DFT results

the reaction CH3CHCH* → CH3CCH* + H* on Mo(321)
functional: optB88-vdW//rev-vdW-DF2
remark: not checked against measurements
ΔrE for separately adsorbed species: -1.09 eV